Computed values

[HISS] orthorhombic CrNiMo2B2 in Pnc2: mean density of states in a window of roughly ±0.4 eV centred on E_F = 0.366 states/eV per atom
[DFT (r2SCAN)] triclinic MgZr6N in P-1: mean density of states in a window of roughly ±0.4 eV centred on E_F = 0.878 states/eV per atom
[hybrid DFT (HSE06)] rhombohedral Ni3InSnSe2 in R-3m, neutral selenium vacancy defect (Vac_Se), 28-atom host supercell: mean density of states in a window of roughly ±0.4 eV centred on E_F = 0.354 states/eV per atom
[hybrid DFT (HSE06)] tetragonal WCo2Al in P4/mmm, chromium-on-tungsten substitution (Cr_W), 1/8 substitution: mean density of states in a window of roughly ±0.4 eV centred on E_F = 0.243 states/eV per atom
[GAM] trigonal CoAgSb2 in P-3m1: mean density of states in a window of roughly ±0.4 eV centred on E_F = 0.719 states/eV per atom
[DFT-PBEsol] cubic Zr4Ag3Pd5Sn4 in P-43m: mean density of states in a window of roughly ±0.4 eV centred on E_F = 0.349 states/eV per atom, frequency of the highest optical mode at Γ in the computed cell = 198.0 1/cm
[AM05] Ba2YZrO6 in C2/m, Cl substituting for O (5-fold site), 1 in 18: mean density of states in a window of roughly ±0.4 eV centred on E_F = 0.756 states/eV per atom
[DFT (r2SCAN)] tetragonal Zr4RhGe in I422, niobium-on-zirconium substitution (Nb_Zr), 1/16 substitution: mean density of states in a window of roughly ±0.4 eV centred on E_F = 0.931 states/eV per atom
[hybrid DFT (HSE06)] Sr3Al2Si2 in Immm: mean density of states in a window of roughly ±0.4 eV centred on E_F = 0.244 states/eV per atom
[DFT (r2SCAN)] MoRu3Ni4 in Cm, neutral B interstitial, 24-atom cell (remark: doubtful: the average over energy may be far from the value at the Fermi level itself, and can even change the other way): mean density of states in a window of roughly ±0.4 eV centred on E_F = 1.157 states/eV per atom
[r2SCAN+D3(BJ)] ZrTiNi4Te6 in Pm: mean density of states in a window of roughly ±0.4 eV centred on E_F = 0.761 states/eV per atom, mixing enthalpy with respect to P21/m TiNi2Te3 and P21/m ZrNi2Te3 = 3.177 meV atom⁻¹
[hybrid DFT (HSE06)] SrCu2O3 in Cmmm, Br substituting for O (6-fold site), 1 in 18: mean density of states in a window of roughly ±0.4 eV centred on E_F = 0.253 states/eV per atom
[mBEEF] PtPd6Au in P4/mmm, neutral Pd vacancy (next to 4 Au and 8 Pd), 32-atom cell: mean density of states in a window of roughly ±0.4 eV centred on E_F = 1.425 states/eV per atom
[SCAN+rVV10] Ba2P in Cmce, Se substituting for P, 1 in 8: mean density of states in a window of roughly ±0.4 eV centred on E_F = 0.596 states/eV per atom
[DFT (r2SCAN)] Zr3TiMo2N6 in C2/m: mean density of states in a window of roughly ±0.4 eV centred on E_F = 0.391 states/eV per atom
[vdW-DF2] monoclinic ordered Hf0.2Zr0.8C in C2/m, neutral zirconium vacancy defect (Vac_Zr) (site 2 of 2), 30-atom host supercell: mean density of states in a window of roughly ±0.4 eV centred on E_F = 0.336 states/eV per atom